{"formula": "CsRb₃As₄H₄", "sg": "P1", "xc": "SOGGA11-X", "remark": "doubtful: it includes the strain energy of another functional's geometry", "mixing energy relative to CsAsH and RbAsH in the C2/m structure [meV/atom]": 4.866}